crystal; symmetry; system; theory; result
tetragonal NbRhPtPd; I-4m2, tetragonal; neutral Rh antisite on the Nb site, supercell of 32 atoms; r2SCAN; mean density of states in a window of roughly ±0.4 eV centred on E_F 0.732 states/eV per atom
orthorhombic CsBeBr3; Cmc21, orthorhombic; -; HSE06; mean atomic volume 36.4 Å3/atom
GaAl4N5; I-4; (100) surface, 3.5 Å film; HSE06; theoretical E_g^dir 1.820 eV
hexagonal BaAuGe; P63/mmc, hexagonal; -; HSE06; mean density of states in a window of roughly ±0.4 eV centred on E_F 0.614 states/eV per atom